Calculated properties

tetragonal Mo2Ga5 (P4/mbm), strained +5.4% in shear between [100] and [001]
functional: optB88-vdW
density of states within about 0.4 eV of the Fermi level: 0.494 states/eV per atom

trigonal GaAl2Sb3 (P3m1)
functional: PBEsol+D3(BJ)
theoretical band gap: 0.69 eV

InF, ultrathin sheet
functional: GLLB-SC
hole mass (harmonic mean over directions): 0.674 m_e

t-ZrO2, uniaxial strain ∥ [001]: +1%, transverse dimensions constant
functional: GW (G0W0 from LDA)
theoretical band gap: 5.80 eV
experimental value: unstrained ZrO2 (tetragonal, P42/nmc): band gap 5.8 eV